W (#229), F at a vacancy trap site, vacancies in equilibrium, under 1 bar each of HF and H2, if no compound forms by r2SCAN+rVV10 on rescaled r2SCAN geometries (remark: not checked against measurements) → base-10 logarithm of the solid solubility of fluorine at 100 °C in atoms per matrix atom -70.9, base-10 logarithm of the solid solubility of fluorine at 400 °C in atoms per matrix atom -40.7, base-10 logarithm of the solid solubility of fluorine at 800 °C in atoms per matrix atom -26.6
Cu (#225), fluorine at an interstitial site, under 1 bar each of HF and H2, if no compound forms by r2SCAN+rVV10 on rescaled r2SCAN geometries (remark: not checked against measurements) → base-10 logarithm of the solid solubility of fluorine at 100 °C in atoms per matrix atom -45.1, base-10 logarithm of the solid solubility of fluorine at 400 °C in atoms per matrix atom -26.9, base-10 logarithm of the solid solubility of fluorine at 800 °C in atoms per matrix atom -18.3